Simulation summary

gaseous CoCp(CO)(OH2)⁺ (doublet, cation of: aqua(carbonyl)(cyclopentadienyl)cobalt) was studied in ωB97M-V//ωB97X-D3(BJ), where its electronic energy of the quartet relative to the doublet equals 0.31 eV.